DFT results

compound & symmetry & functional & result \\
\hline
Ba₂InTiO₆ & No. 225 & DFT (r2SCAN) & electrons per atom (filled shells, Ti 3d) 2.0; band centre from the Fermi level (filled shells, Ti 3d) -2.69 eV; electrons per atom (filled shells, O 2p) 5.0; band centre from the Fermi level (filled shells, O 2p) -1.67 eV \\
KNa2TlF6 & R3 & DFT (r2SCAN) & electrons per atom (filled shells, F 2p) 5.7; band centre from the valence band top (filled shells, F 2p) -0.96 eV \\